bare Mo(110) versus dried amorphous SiO2, with strained, exposed Si and 1.4 free OH per nm², initial uptake of MoO2Cl2 after the inhibitor (dimethylamino)trimethylsilane (100 Pa; a full layer wherever it stays), precursor pressure of 10 Pa by transition-state theory on optB88-vdW//r2SCAN+rVV10 (no better than guessing on published processes) (remark: r2SCAN+rVV10 missed its lab check on sticking probabilities; first steps on ideal surfaces, not a film's selectivity; one patch of a glass that a learned potential made; the limits are for a further step that takes 1 s or no time; the slab has a lower form; this approach missed its lab check on selectivity; uptake on Mo(110) may be too high) => lower limit of log10 of the uptake rate on Mo(110) over that on dried SiO2 (400 °C) 4.7, lower limit of log10 of the uptake rate on Mo(110) over that on dried SiO2 (550 °C) 4.6, upper limit of log10 of the uptake rate on Mo(110) over that on dried SiO2 (400 °C) 6.6, upper limit of log10 of the uptake rate on Mo(110) over that on dried SiO2 (550 °C) 8.5